With HSE, we obtain for trigonal BaZn3(BO3)2F2(0001) [#147] (terminated by Zn over BO3, from the bulk band edges) an ionization energy of 7.0 eV.

With HSE, we obtain for a missing O atom (VO) in tetragonal LaOF [#129] a transition level above valence band (+2/+1) of 3.69 eV, a transition level below conduction band (+2/+1) of 2.68 eV, a transition level above valence band (+1/0) of 4.71 eV, a transition level below conduction band (+1/0) of 1.65 eV, a transition level above valence band (0/-1) of 5.65 eV and a transition level below conduction band (0/-1) of 0.72 eV.

With r²SCAN, we obtain for the (101) surface of Nb8Ru [I4/mmm] (ending in half a plane of Nb2Ru over 3 Nb) a tensile surface stress averaged over directions of 2.2 N/m.

With r²SCAN, we obtain for monoclinic BaSb2B4O12(001) [#15] (terminated by half a plane of Sb over O) a filled surface states above valence top of 1.58 eV, an empty surface states below conduction bottom of 0.49 eV and a tensile surface stress averaged over directions of -0.3 N/m.

Calculations on cubic ScPd(100) [#221] (terminated by Pd over Sc) with r²SCAN yield a work function of 4.5 eV.

With r²SCAN, we obtain for the Mg–H complex (Mg(Hf)–H(i)) in monoclinic ordered Hf0.5Zr0.5O2 [#7] (ordered alloy) a transition level above valence band (-1/-3) of 3.61 eV.

With r²SCAN+rVV10 with HSE06 band edges, we obtain for a missing In atom (VIn) in monoclinic YSc2In3Se6 [#12] (4h site at (0, 0.16, 0.5)) (remark: Its formation energy is below zero at every Fermi level, so either the crystal takes up this defect in bulk, or a competing phase that would limit it isn't listed) a transition level above valence band (0/-1) of 0.00 eV and a transition level below conduction band (0/-1) of 0.73 eV.

With r²SCAN+U, we obtain for a substitutionally disordered alloy of Zn0.75Fe0.25Cr2O4 [#227] a mixing energy of 1.4 meV/atom, an interaction parameter of 0.051 eV per shared site, a density of 5.28 g/cm³ and a volume above Vegard's law of 0.0 %.

With r²SCAN+rVV10, we obtain for an electron trapped by its own lattice distortion in cubic ordered Cd0.75Zn0.25Te [#215] (remark: no self-trapped carrier was found) a trapping energy of 0.00 eV.

Calculations on the Se self-interstitial (Se(i)) in hexagonal Hf2N2Se [#194] with HSE (remark: further charges may be stable) yield a transition level above valence band (+2/0) of 0.63 eV and a transition level below conduction band (+2/0) of 0.84 eV.

Calculations on tetragonal K6Co2O5(111) [#136] (terminated by K2O over K, from the bulk band edges) with HSE yield an ionization energy of 2.4 eV.

With r²SCAN, we obtain for trigonal VCr3Al2C2(0001) [#156] (terminated by V over C) a work function of 4.6 eV.

With r²SCAN+rVV10, we obtain for monoclinic Ba2LaInSe4(001) [#10] (terminated by half a plane of BaIn over 2 Se) an outer atoms move out from slab middle (In) of -0.42 Å and an outer atoms move out from slab middle (Ba) of -0.37 Å.

Calculations on hexagonal V3AlC2(0001) [#194] (terminated by Al over V) with r²SCAN yield a work function of 4.3 eV.

With r²SCAN with HSE06 band edges, we obtain for N vacancy in Mg2TaN3 [C2/m] (site 8j at 0.25 0.17 0.27, in the growth that favours it most) (remark: further charges may be stable) a formation energy with Fermi level at valence band top (charge +3) of -3.82 eV, a formation energy with Fermi level at valence band top (charge +2) of -2.69 eV, a formation energy with Fermi level at valence band top (charge +1) of -0.97 eV and a formation energy with Fermi level at valence band top (charge 0) of 1.16 eV.

With r²SCAN+rVV10, we obtain for triclinic CuSb2F12 [#2] a layer electron affinity of 8.13 eV, a layer thickness between outermost nuclei of 7.39 Å, a layer spacing in the crystal of 8.18 Å and a shortest contact between layers of 2.83 Å.

With r²SCAN, we obtain for a dilute Al solute in HfRh [Pm-3m] (remark: it replaces Hf) a heat of solution at saturation of 0.49 eV and a change of volume of -6.9 Å³ per solute atom.

With r²SCAN with HSE06 band edges, we obtain for substitutional N on the O site (NO) in rhombohedral Sc6MoO12 [#148] (at (0.03, 0.18, 0.88), Wyckoff 18f) (remark: further charges may be stable) a transition level above valence band (+3/-1) of 1.72 eV and a transition level below conduction band (+3/-1) of 2.08 eV.

Calculations on tetragonal ErCo2Si2(001) [#139] (terminated by Si over 2 Co and, on the other side, terminated by Er over Si) with r²SCAN yield a mean surface energy of 1.90 J/m² and a mean tensile surface stress averaged over directions of 0.2 N/m.

Calculations on a missing C atom (VC) in monoclinic C7H10N2 [#14] (4e site (0.24, 0.66, 0.52)) with HSE (remark: further charges may be stable; From another starting structure this defect rearranged the whole cell, so a lower form exists, its energies are upper limits, and its levels may be wrong) yield a transition level above valence band (+1/0) of 0.28 eV and a transition level below conduction band (+1/0) of 4.03 eV.

With r²SCAN with HSE06 band edges, we obtain for a missing Cd atom (VCd) in tetragonal AgCd2AlO4 [#121] (chemical potential limit: equilibrium with host decomposition phases) (remark: further charges may be stable) a formation energy with Fermi level in mid gap of 3.29 eV.

With r²SCAN, we obtain for tetragonal LaRu2P2(101) [#139] (terminated by P over Ru) a tensile surface stress averaged over directions of 1.6 N/m.

With r²SCAN+rVV10, we obtain for CuAu-type CuInSe2(100) (terminated by half a plane of CuSe over InSe) an outer atoms move out from slab middle (Cu) of -0.39 Å and an outer atoms move out from slab middle (Se) of 0.21 Å.

Calculations on a substitutionally disordered alloy of Sr0.5Ca0.5WO4 [#88] with r²SCAN yield a mixing energy of 6.3 meV/atom, an interaction parameter of 0.152 eV per shared site, a density of 6.24 g/cm³ and a volume above Vegard's law of 0.1 %.